Simulation summary

Calculations on the (V_Al–Si_Al) defect complex in α-Al₂O₃ (in its lowest form at each charge) with r²SCAN (remark: not checked against measurements) yield a lowest principal value of the defect elastic dipole, q = -2, Fermi energy at the valence-band maximum (expansion positive) of -3.8 eV, an intermediate principal value of the elastic dipole tensor (positive = expansive) for charge state -2, Fermi level at the VBM of 3.1 eV and a largest eigenvalue of the defect force-dipole tensor at charge -2, with the Fermi level at the valence band edge (positive when the defect expands the lattice) of 3.1 eV.
With r²SCAN, we obtain for N_B in cubic BN [F4̄3m, cubic] (in its lowest form at each charge) (remark: not checked against measurements) a lowest eigenvalue of the elastic dipole tensor in charge state 0 (positive for lattice expansion) of -5.2 eV, an intermediate eigenvalue of the elastic dipole tensor in charge state 0 (positive for lattice expansion) of -5.2 eV and a largest principal value of the elastic dipole tensor in charge state 0 (positive for lattice expansion) of 24.8 eV.
Calculations on Mg_Zr in monoclinic ZrO₂ [P2₁/c, monoclinic] (in its lowest form at each charge) with DD-r²SCAN (remark: not checked against measurements) yield a lowest eigenvalue of the elastic dipole tensor in charge state 0 (positive for lattice expansion) of -6.9 eV, an intermediate eigenvalue of the elastic dipole tensor in charge state 0 (positive for lattice expansion) of -1.0 eV and a largest principal value of the elastic dipole tensor in charge state 0 (positive for lattice expansion) of 5.2 eV.
Calculations on Na on Mg's site next to a vacancy of Mg in MgO [Fm-3m] (in its lowest form at each charge) with HSE06 (remark: the supercell may bias an open shell's anisotropy; not checked against measurements) yield a lowest eigenvalue of the elastic dipole tensor in charge state 0 (positive for lattice expansion) of 5.8 eV, an intermediate eigenvalue of the elastic dipole tensor in charge state 0 (positive for lattice expansion) of 8.8 eV and a largest principal value of the elastic dipole tensor in charge state 0 (positive for lattice expansion) of 9.2 eV.